1. MgTi3O6 (R3): DFT-r2SCAN formation energy from the elements -3.19 eV per atom
2. KMg3ScSb4O15 (P-3): DFT-r2SCAN formation energy from the elements -2.21 eV per atom